Simulation summary

DFT-HSE06 gives Mg₂AuGaS₄ [I4̄2m] a calculated electronic band gap of 2.54 eV.
DFT-PBEsol predicts that PtPdCuSn [I4̄m2] has a lowest ω_opt(Γ) (< 0 if imaginary) of 80.84 cm-1, an ab-plane electron-phonon resistivity at 300 K of 10.01 μΩ·cm, a phonon-limited resistivity along the c axis at 300 K of 5.054 μΩ·cm, an e-ph coupling constant of 0.293 and an electron mean free path at 300 K of 16.24 nm.
HSE06+D3(BJ) gives CoRhO₄ [P2/m] a magnetic moment per atom of 0.33 Bohr magnetons per atom.
BEEF-vdW predicts that BaCdAu2Zn [F222] has a V/N of 26.3 Å3/atom.
MS-PBEl gives beta-Nb₂C an electronic density of states near the Fermi level (within about 0.4 eV) of 0.468 states/eV per atom.
MACE-MPA-0 (machine-learned potential) gives CdAl₂Se₄ [Cccm] (remark: without LO-TO splitting) a highest Γ-point phonon frequency of 386 cm-1.
DFT-HSE06 gives Sc₃In₃HfSe₈ [R3̄m] a calculated lowest direct bandgap of 0.576 eV.
DFT-PBEsol gives Ba2SrSb2 [P-3m1] (remark: without LO-TO splitting) a highest Γ-point phonon frequency of 120 cm-1.
DFT-HSE06 predicts that CsCO₃ [R3̄c] has a lowest ω_opt(Γ) (< 0 if imaginary) of 20.15 cm-1.
DFT-r2SCAN predicts that TaMn₄Pt [F4̄3m] (remark: doubtful; without LO-TO splitting) has a highest Γ-point phonon frequency of 335 cm-1.
GFN1-xTB (tight binding) gives ordered GaP₀.₈Sb₀.₂ [I4̄m2] (at the lattice parameters of Ga₅As₄Sb) a lowest ω_opt(Γ) (< 0 if imaginary) of 43.88 cm-1.
DFT-PBEsol gives Pt₂Cu₅Ni [I4/mmm] ((100)-plane biaxial strain: -2%) (remark: without LO-TO splitting) a highest Γ-point phonon frequency of 283 cm-1.
r2SCAN+D3(BJ) gives Mg₂ZnO₃ [Immm] a V/N of 9.3 Å3/atom.
OFR2 predicts that Nb₂Ru [Fmmm] has a V/N of 16.3 Å3/atom.
DFT-HSE06 predicts that BaLaCuSe₃ [Cmcm] (at the lattice parameters of BaYCuSe₃) has a lowest ω_opt(Γ) (< 0 if imaginary) of 43.02 cm-1.
DFT-HSE06 gives BaNi₃ [R3̄m] (remark: doubtful: the cells may be in different spin or electronic states, so their differences needn't come from the stated change) a V/N of 19.1 Å3/atom.